Calculated properties

Sn_Si–Pt_Si in diamond cubic Si (charge -1, spin 1/2, about C1 symmetry, nucleus: Si with 1 Pt at 2.31 Å and 3 Si at 2.32 to 2.38 Å, 2.31 Å from the atom with the most spin) was studied in PBEsol on HSE06 geometries (remark: not a gapped ground state in this method; sensitive to the k-mesh; rough, as it's sensitive to the k-mesh; the isotropic part lacks core polarization), where its ²⁹Si isotropic hf coupling (A_xx + A_yy + A_zz)/3 equals -24.0 MHz and its anisotropic HF interaction constant b for ²⁹Si (defined by A∥ = a + 2b) equals -6.57 MHz. Within r2SCAN on HSE06 geometries, Na_i–S_O in low quartz (SiO2) (charge 0, spin 1/2, about C1 symmetry, nucleus: Si with 4 O at 1.59 to 1.62 Å, 3.14 Å from the atom with the most spin) (remark: the isotropic part lacks core polarization) is found to have a ²⁹Si isotropic hf coupling (A_xx + A_yy + A_zz)/3 of -46.9 MHz and an anisotropic HF interaction constant b for ²⁹Si (defined by A∥ = a + 2b) of -2.78 MHz. Within DD-PBE0 on HSE06 geometries, B_Si–B_C in 3C-SiC (3C polytype, charge -1, spin 1/2, about C3v symmetry, nucleus: Si with 4 C at 1.88 to 1.89 Å, 4.79 Å from the atom with the most spin, mean of 3 alike) (remark: the isotropic part lacks core polarization) is found to have a ²⁹Si isotropic hf coupling (A_xx + A_yy + A_zz)/3 of -1.26 MHz and an anisotropic HF interaction constant b for ²⁹Si (defined by A∥ = a + 2b) of -0.58 MHz. The Ni_Si defect in zincblende Si0.5Ge0.5 (No. 216) (an ordered alloy, charge -1, spin 1/2, about Cs symmetry, nucleus: Si with 4 Ge at 2.40 to 2.43 Å, 3.96 Å from the atom with the most spin, mean of 2 alike) was studied in HSE06 (remark: not the lowest state that a search found; not HSE06's ground state; the isotropic part lacks core polarization), where its ²⁹Si isotropic hf coupling (A_xx + A_yy + A_zz)/3 equals 6.93 MHz and its anisotropic HF interaction constant b for ²⁹Si (defined by A∥ = a + 2b) equals 1.73 MHz. The Ni_Hf defect in zircon-type HfSiO4 (charge -1, spin 3/2, about Cs symmetry, nucleus: Si with 4 O at 1.62 Å, 2.82 Å from the atom with the most spin) was studied in r2SCAN on HSE06 geometries (remark: the isotropic part lacks core polarization), where its ²⁹Si isotropic hf coupling (A_xx + A_yy + A_zz)/3 equals 5.70 MHz and its anisotropic HF interaction constant b for ²⁹Si (defined by A∥ = a + 2b) equals 0.52 MHz. Within HSE06, Hf on Si's site next to a vacancy of N in beta-Si3N4 (P63/m) (charge -2, spin 1/2, on the N site with 3 Si at a mean 1.74 Å, about Cs symmetry, nucleus: Si with 4 N at 1.71 to 1.75 Å, 5.2 Å from the atom with the most spin, mean of 2 alike) (remark: the isotropic part lacks core polarization) is found to have a ²⁹Si isotropic hf coupling (A_xx + A_yy + A_zz)/3 of -4.92 MHz and an anisotropic HF interaction constant b for ²⁹Si (defined by A∥ = a + 2b) of -0.42 MHz.